## beta-Si<sub>3</sub>N<sub>4</sub>, (C<sub>Si</sub> + V<sub>N</sub>) complex, on the N site with 3 Si neighbours at a mean 1.74 Å, net spin 1 μB at charge -2 and 0 μB at charge -3, in a metastable form at charge -2
hybrid DFT (HSE06) results
remark: it has rearranged away from the named sites; the same atoms are lower as another defect; such values missed their lab check
photoluminescence linewidth at 0 K for recombination of a conduction-band electron with the defect in charge state -2: 0.54 eV
emission linewidth at 0 K for hole capture by the -3 charge state: 0.68 eV

## monoclinic HfO<sub>2</sub> in P2<sub>1</sub>/c, (N<sub>O</sub> + V<sub>O</sub>) complex, on the O site with 4 Hf neighbours at a mean 2.20 Å and the O site with 3 Hf neighbours at a mean 2.08 Å, net spin 1 μB at charge 0 and 0 μB at charge -1, in a metastable form at charge -1
HISS results
remark: the host also self-traps holes; such values missed their lab check
emission linewidth at 0 K for hole capture by the -1 charge state: 0.50 eV

## monoclinic ZrO<sub>2</sub> in P2<sub>1</sub>/c, C<sub>i</sub> defect, net spin 0 μB at charge +4 and 1 μB at charge +3, in a metastable form at charge +3
DD-r2SCAN results
remark: one charge is never the lowest (negative U); such values missed their lab check
photoluminescence linewidth at 0 K for recombination of a conduction-band electron with the defect in charge state +4: 0.49 eV

## ordered Hf<sub>0.5</sub>Zr<sub>0.5</sub>O<sub>2</sub> in Pc, N<sub>O</sub> defect, on the O site with 2 Hf + 2 Zr neighbours at a mean 2.19 Å, net spin 0 μB at charge +7 and 1 μB at charge +6, in a metastable form at charge +6
hybrid DFT (HSE06) results
remark: it has rearranged away from the named sites; one charge is never the lowest (negative U); an unsure charge correction; a lower structure may be missing; the host also self-traps holes; such values missed their lab check
emission linewidth at 0 K for hole capture by the +6 charge state: 0.55 eV

## sapphire (Al<sub>2</sub>O<sub>3</sub>), W<sub>i</sub> defect, net spin 2 μB at charge +2 and 1 μB at charge +1
HISS results
remark: such values missed their lab check
photoluminescence linewidth at 0 K for recombination of a conduction-band electron with the defect in charge state +2: 0.75 eV
emission linewidth at 0 K for hole capture by the +1 charge state: 0.75 eV

## wurtzite AlN in P6<sub>3</sub>mc, (Si<sub>Al</sub> + V<sub>N</sub>) complex, net spin 0 μB at charge +2 and 1 μB at charge +1
DFT (r2SCAN) results
remark: the pair isn't bound at some charges; such values missed their lab check
photoluminescence linewidth at 0 K for recombination of a conduction-band electron with the defect in charge state +2: 0.52 eV
emission linewidth at 0 K for hole capture by the +1 charge state: 0.51 eV

## diamond cubic Si in Fd-3m, (Ga<sub>Si</sub> + Mn<sub>i</sub>) complex, net spin 5 μB at charge +1 and 4 μB at charge 0
DFT (r2SCAN) results
remark: such values missed their lab check
emission linewidth at 0 K for hole capture by the 0 charge state: 0.10 eV

## rutile TiO<sub>2</sub>, Rh<sub>Ti</sub> defect, net spin 1 μB at charge 0 and 0 μB at charge -1
DD-r2SCAN results
remark: depends on the cell's size; the host also self-traps holes; such values missed their lab check
emission linewidth at 0 K for hole capture by the -1 charge state: 0.46 eV

## rutile SnO2 in P42/mnm, Co on Sn's site, net spin 1 μB at charge 0 and 2 μB at charge -1, in a metastable form at charge -1
DFT (r2SCAN) results
remark: a lower electronic state was found; such values missed their lab check
emission linewidth at 0 K for hole capture by the -1 charge state: 0.49 eV

## 4H-SiC in P6<sub>3</sub>mc, (Mg<sub>Si</sub> + C<sub>i</sub>) complex, on the quasi-cubic site of Si, net spin 0 μB at charge 0 and 1 μB at charge -1
hybrid DFT (HSE06) results
remark: such values missed their lab check
emission linewidth at 0 K for hole capture by the -1 charge state: 0.37 eV

## wurtzite GaN, (P<sub>N</sub> + V<sub>Ga</sub>) complex, net spin 0 μB at charge -1 and 1 μB at charge -2
hybrid DFT (HSE06) results
remark: the same atoms are lower as another defect; a lower electronic state was found; such values missed their lab check
emission linewidth at 0 K for hole capture by the -2 charge state: 0.31 eV